crystal & system & theory & remark & biaxial strain sensitivity of the activation energy for migration, (001) plane, tension positive [meV/%] & strain derivative of the migration barrier for uniaxial stress along [100] (tensile strain positive) [meV/%] \\
\hline
sinoite (Si$_{2}$N$_{2}$O) & diffusion of interstitial Zr, path: the lowest for long-range travel along one line, charge +2 & GGA-PBEsol & the supercell may bias an open shell's anisotropy; not checked against measurements & -86 & -15 \\